Simulation summary

We ran transition-state theory on PBEsol with r2SCAN+rVV10's prefactor on an isolated Pt adatom on strained Al(111) (in-plane εxx = εyy = −3%) (remark: not checked against measurements; the prefactor is assumed, and may be tenfold off) and found that its atomic exchange rate per path, adatom with surface atom, at 25 °C is 490000 s⁻¹, its atomic exchange rate per path, adatom with surface atom, at 100 °C is 1.1e+07 s⁻¹, its atomic exchange rate per path, adatom with surface atom, at 250 °C is 3.7e+08 s⁻¹ and its atomic exchange rate per path, adatom with surface atom, at 400 °C is 2.6e+09 s⁻¹.
When a W adatom on Mo(211) is calculated with transition-state theory on RPBE with r2SCAN+rVV10's prefactor (remark: the same calculation in r2SCAN+rVV10 missed its lab check on barriers; the adatom is metastable, as it's lower once it enters or rearranges the surface; the prefactor is assumed, and may be tenfold off), the atomic exchange rate per path, adatom with surface atom, at 25 °C is 2.8e-07 s⁻¹, the atomic exchange rate per path, adatom with surface atom, at 100 °C is 0.0017 s⁻¹, the atomic exchange rate per path, adatom with surface atom, at 250 °C is 36 s⁻¹ and the atomic exchange rate per path, adatom with surface atom, at 400 °C is 8900 s⁻¹.
We ran transition-state theory on RPBE with r2SCAN+rVV10's prefactor on Al/Cu(110) (single adatom, 3% biaxial tensile strain) (remark: not checked against measurements; the adatom is metastable, as it's lower once it enters or rearranges the surface; the prefactor is assumed, and may be tenfold off) and found that its atomic exchange rate per path, adatom with surface atom, at 25 °C is 1e+10 s⁻¹, its atomic exchange rate per path, adatom with surface atom, at 100 °C is 3.3e+10 s⁻¹ and its atomic exchange rate per path, adatom with surface atom, at 250 °C is 1.2e+11 s⁻¹.